Pb3GeSn2 in P3m1, trigonal by GAM -> electronic density of states near the Fermi level (within about 0.2 eV) 0.279 states/eV per atom
intermetallic RuPt in P4/nmm, tetragonal by MS1 -> electronic density of states near the Fermi level (within about 0.2 eV) 0.816 states/eV per atom, mean magnitude of the group velocity on the Fermi surface 5.626 10⁵ m/s
intermetallic ScZrRuPt in F-43m, cubic, (001)-plane biaxial strain: +2%, cell clamped out of plane by MS2 -> electronic density of states near the Fermi level (within about 0.2 eV) 0.726 states/eV per atom, mean magnitude of the group velocity on the Fermi surface 4.310 10⁵ m/s, elastic strain energy 13.56 meV atom⁻¹, direction-averaged in-plane stress σ_ip (positive for tension) 6.293 GPa
intermetallic ZrPt4Sn in F-43m, cubic by BEEF-vdW -> electronic density of states near the Fermi level (within about 0.2 eV) 0.576 states/eV per atom, G_H 52.49 GPa, Young's modulus E in the Hill approximation 142.8 GPa, elastic tensor component C11 220.5 GPa, elastic tensor component C12 144.4 GPa, elastic tensor component C44 65.11 GPa